We ran r²SCAN on hafnium cobalt carbide (HfCoC<sub>2</sub>) (P4/nmm, #129) and found that its net magnetic moment μ is 0.0 μB/atom.
When iron telluride (Fe<sub>3</sub>Te) (P4/nmm, #129) is calculated with r2SCAN+rVV10 (remark: the magnetic order is undecided), the net magnetic moment μ is 0.0 μB/atom.
We ran r2SCAN+rVV10 on elpasolite Cs<sub>2</sub>NaMoCl<sub>6</sub> and found that its net magnetic moment μ is 0.0 μB/atom.
When Rb(HF)F·H<sub>2</sub>O (Pc, #7) is calculated with r2SCAN+rVV10, the net magnetic moment μ is 0.0 μB/atom.